## amorphous In-Ga oxide (In:Ga = 2:1), In atom (neighbours O at 2.06, 2.08, 2.15, 2.21, 2.25 and 2.57 Å; nearest metal In at 3.11 Å; 5.37 Å from the defect) at an O vacancy (charge +1; the missing O was bonded to 3 In and 1 Ga; nearest metals In at 1.9 Å, In at 2.1 Å, Ga at 2.2 Å, In at 2.7 Å and Ga at 3.3 Å)
LAK on r2SCAN geometries results
remark: a learned potential made the glass; this form is never the stable one in HSE06
net s spin on the atom (in its PAW sphere): 0.002 electrons
net p spin on the atom (in its PAW sphere): 0.001 electrons
net d spin on the atom (in its PAW sphere): 0.001 electrons

## surface reaction CH$_3$C(CH$_3$)OH_ads → CH$_3$C(CH$_3$)O_ads + H_ads on single-crystal Co(0001)
optB88-vdW//rev-vdW-DF2 results
remark: the same calculation in rev-vdW-DF2 missed its lab check
activation barrier from the adsorbed reactant: 0.74 eV

## P$_2$Ru$_2$Sr (I4/mmm), crystal structure from r2SCAN
LAK + Boltzmann transport with a constant mean free path results
remark: the same calculation in r2SCAN missed its lab check
ordinary weak-field Hall coefficient at 295 K (negative if electron-like) (field along a): 4.46 ×10⁻¹⁰ m³/C
ordinary weak-field Hall coefficient at 295 K (negative if electron-like) (field along c): -2.64 ×10⁻¹⁰ m³/C
ordinary weak-field Hall coefficient at 295 K (negative if electron-like) (averaged over directions): 2.09 ×10⁻¹⁰ m³/C

## a fault with a vector of about [0.25 -0.5 0.25], which began as the Al-rich antiphase boundary on (1 0 1) with displacement vector 1/2[1 -1 0] in L12 Al3Lu
r2SCAN results
remark: it slid to another displacement vector as it relaxed
excess volume per area (against the perfect crystal with as many atoms): 0.02 Å
shortest Al-Al distance: 2.62 Å
shortest Al-Lu distance: 2.94 Å
shortest Lu-Lu distance: 4.16 Å

## gas-phase reaction AlH3(NMe3) → AlH3 + NMe3
PBE0-D3(BJ) results
remark: this method missed its lab check
bond dissociation enthalpy at 298 K: 136.3 kJ/mol
reaction entropy at 298 K and 1 bar: 151 J/(mol K)

## Σ5 (001) twist grain boundary in fcc Rh
r2SCAN + Landauer transport results
remark: this method missed its lab check
specific resistance: 0.398 fΩ m²
mean electron reflection probability: 48.6 %
Landauer conductance per area: 1.223 ×10¹⁵ S/m²

## nitrogen adatom on silicon (110) whose top-layer atoms each carry one hydrogen atom, coverage of 0.80 nm⁻²
r2SCAN+rVV10 results
remark: at best metastable, as a reacted form is lower in r2SCAN+rVV10; a bond of the surface opens
net Bader charge on the adsorbate: -1.94 e
vacuum level shift on adsorption: 0.22 eV
magnitude of the adsorbate's Hirshfeld spin moment: 0.44 μB

## Pt2Ga (Pmma), r2SCAN structure, axes b < c < a
HSE06 results
mean Fermi velocity: 4.72 ×10⁵ m/s

## bromine-assisted abstraction N$_2$H$_4$* + Br* → NH$_2$NH* + HBr* on Mo(110) precovered with 5.3 Br per nm², 1.12 nm² of surface per periodic cell
optB88-vdW//rev-vdW-DF2 results
remark: the same calculation in rev-vdW-DF2 missed its lab check on clean surfaces' barriers; the layer rearranges into a higher form than its reference, and a lower one may exist
reverse activation barrier from the separately adsorbed products: 0.72 eV

## 4H-CSi, substitutional iron on the silicon site, lowest formation energy configuration for each q
DD-r2SCAN results
remark: the spin is unsure; not checked against measurements
relaxation volume (charge +1, Fermi level at the valence band top): 2.2 Å³
relaxation volume (charge +1, Fermi level at the conduction band bottom): 2.7 Å³
slope of the formation energy with tensile biaxial strain in the (001) plane (charge +1, Fermi level at the valence band top): -25 meV/%
slope of the formation energy with tensile strain under uniaxial stress along [100] (charge +1, Fermi level at the valence band top): -10 meV/%

## gas-phase reaction Zn(C2H5)Cl → ZnHCl + C2H4
CCSD(T)//PBE0-D3(BJ) results
remark: not checked against measurements
reaction enthalpy at 298 K: 113.3 kJ/mol

## gas-phase reaction Al(MeCp)Cl2 → AlCl2 + MeCp
a collision-limit estimate on PBE0-D3(BJ) with Lindemann falloff results
remark: not checked against measurements
log10 of an upper bound on the rate constant in s⁻¹ (300 °C, in 100 Pa of N2): -9.7

## pseudomorphic V on Hf(0001)
PBEsol results
remark: the same calculation in r2SCAN+rVV10 missed its lab check on wetting; the program warned about an electronic state
binding energy per atom of the first monolayer against free atoms (positive if bound): 5.03 eV

## H-terminated Ge(001)-(2×1), neutral Sb atom on Ge's site, cell cross-section 1.28 nm² parallel to the surface
r2SCAN+rVV10 results
mean length of the Sb atom's bonds to the host (in the sixth atomic layer): 2.63 Å
mean length of the Sb atom's bonds to the host (in the ninth atomic layer): 2.63 Å
mean length of the Sb atom's bonds to the host (in the top atomic layer, without that site's H): 2.68 Å

## anatase-type TiO$_2$ with Ti-site co-doping by 2 La and 1 Mo per 8 formula units, lowest-energy config. found, stress σ = 0, s.g. P1, ideal anatase axes a ≤ b
LDA results
remark: not checked against measurements; the anatase cell is probably only metastable; the anatase cell is partly reconstructed
lattice constant a: 3.758 Å
lattice constant b: 3.851 Å
lattice constant c: 10.769 Å
volume per formula unit: 38.29 Å³
largest deviation of a cell angle from 90°: 10.0 degrees

## the gas-phase reaction Nb((CH3)3CN)(N(CH3)2)3 → NbH((CH3)3CN)(N(CH3)2)2 + CH3NCH2
transition-state theory on CCSD(T)//PBE0-D3(BJ) with Lindemann falloff results
remark: the same calculation in ωB97M-V missed its lab check on main-group rates; the saddle lies below the separated products
log10 of the rate constant in s⁻¹ (300 °C, in 100 Pa of N2): -3.1

## reaction TaNCl* → TaN* + Cl* on N-terminated ε-TaN(10-11)
rev-vdW-DF2 results
Ta-Cl distance in the transition state (breaking bond): 3.21 Å
magnitude of the transition state's imaginary frequency (rigid slab): 93 cm-1
net Bader charge on the adsorbate in the transition state: -1.09 e
zero-point correction to the forward barrier: -0.01 eV

## clean amorphous InGaZnO$_4$ surface, O atom (bonded to C) of intact adsorbed CoCp(CO)2, surface coverage 0.86 nm⁻²
HSE06 ΔSCF on r2SCAN+rVV10 geometries results
remark: not checked against measurements; one small patch, and a learned potential made the glass; a bond of the surface opens
core-level O 1s binding-energy shift (relative to O bonded to C in gaseous CoCp(CO)2): 0.26 eV

## HgMg$_3$ (P6$_3$/mmc), crystal structure from r2SCAN
r2SCAN results
ballistic conductance per area (across the (0001) plane): 0.338 ×10¹⁵ S/m²
ballistic conductance per area (across the (10-10) plane): 0.399 ×10¹⁵ S/m²
ballistic conductance per area (across the (11-20) plane): 0.400 ×10¹⁵ S/m²
ballistic conductance per area (across the (10-11) plane): 0.383 ×10¹⁵ S/m²

## gas-phase reaction HfCp2Me2 → HfCpMe2 + Cp
a collision-limit estimate on ωB97M(2)//PBE0-D3(BJ) results
remark: not checked against measurements
log10 of an upper bound on the high-pressure rate constant in s⁻¹ (200 °C): -28.5
log10 of an upper bound on the high-pressure rate constant in s⁻¹ (300 °C): -19.8
log10 of an upper bound on the high-pressure rate constant in s⁻¹ (400 °C): -13.7

## amorphous SiO$_2$ surface with 4.1 OH groups per nm², band of the Si-O stretch of O bonded to Hf and Si (mixed with the antisymmetric Hf-O stretch of O bonded to Hf and Si; the 2nd highest in wavenumber of 3 such; one mode per cell) at the reacting site after the step O-H* + (O)2HfCl2* → (O)3HfCl* + HCl (earlier: HfCl4 binds at O-H and loses Cl as HCl, then the grafted group loses Cl as HCl to another O-H), cell covering 1.5 square nanometres
PBEsol results
remark: not checked against measurements; one small patch, and a learned potential made the glass; the product may have lower forms; rough, from few k-points
infrared intensity (per cell, summed over both in-plane directions): 1700 km/mol

## reaction Ru(C2H5)Cp(CO)2* → Ru(C2H5)Cp(CO)* + CO* on Ru(0001)
rev-vdW-DF2 results
remark: this method puts whole depositions too far uphill
reaction energy (each species adsorbed separately): -0.58 eV

## zinc-blende-type AlN alloyed with Mg and Sn at cation fractions of 12.5% and 12.5%, respectively, fully relaxed, single Al$_{36}$Mg$_6$Sn$_6$N$_{48}$ SQS
r2SCAN+rVV10 results
volume per cation site: 22.35 Å³

## H–I bond cleavage in adsorbed HI, leaving H* and I*, on IrAl(110) with mixed Al/Ir termination
rev-vdW-DF2 results
remark: not checked against measurements
reaction energy (each species adsorbed separately): -1.80 eV